We ran r2SCAN meta-GGA on an O atom (bonded to 3 Ga; 2.64 Å from the defect) at an O vacancy (charge 0; the missing O was bonded to 2 In and 2 Ga; nearest metals Ga at 1.5 Å, In at 1.8 Å, In at 2.2 Å, Ga at 2.5 Å and Ga at 3.7 Å) in amorphous indium gallium oxide with an atomic In:Ga ratio of 1:2 (remark: such values missed their lab check; a learned potential made the glass) and found that its oxygen-17 quadrupolar coupling C_Q is 5.57 MHz and its asymmetry parameter η of the electric field gradient tensor is 0.37.

When an O atom (bonded to 3 Ga; 3.21 Å from the defect) (the higher in coupling of 2 such) at an O vacancy (charge 0; the missing O was bonded to 3 Ga; nearest metals Ga at 1.6 Å, Ga at 1.6 Å, Ga at 2.9 Å, Zn at 3.7 Å and Ga at 3.7 Å) in amorphous Ga-Zn oxide (Ga:Zn = 5:1) is calculated with LAK on r2SCAN geometries (remark: such values missed their lab check; a learned potential made the glass), the oxygen-17 quadrupolar coupling C_Q is 5.49 MHz.